Calculations on Al3PAs2 (P3m1) with GFN1-xTB (tight binding) yield a minimum optical phonon frequency ω_min at the Γ point (imaginary modes negative) of 45.73 cm⁻¹.
With PBEsol+D3, we obtain for Zn3CdS4 (#38) (remark: without LO-TO splitting) a highest phonon wavenumber at q = 0 (without LO–TO splitting) of 364 cm⁻¹.
With PBEsol, we obtain for Sc4TiNbIn6 (#139) (remark: without LO-TO splitting) a highest phonon wavenumber at q = 0 (without LO–TO splitting) of 255 cm⁻¹.
With GAM, we obtain for ZnPbSn2P3Sb (#1) (+0.5% biaxial strain parallel to (100)) a minimum optical phonon frequency ω_min at the Γ point (imaginary modes negative) of 55.21 cm⁻¹.
With LDA, we obtain for Rb3Al2GaBi3H3 (#146) ([1-100] axis strained uniaxially by +1%) a computed lowest direct bandgap of 0.168 eV.
With SevenNet-0 (machine-learned potential), we obtain for Co6Zn3Si2Ge (Cmmm) a minimum optical phonon frequency ω_min at the Γ point (imaginary modes negative) of 80.11 cm⁻¹.
Calculations on CdZn3Te4 (#115) (+0.8% biaxial strain parallel to (001)) with r2SCAN (remark: without LO-TO splitting) yield a highest phonon wavenumber at q = 0 (without LO–TO splitting) of 189 cm⁻¹.
Calculations on BaCaTe2 (#123) with PBEsol yield a volume per atom of 37.1 A^3/atom.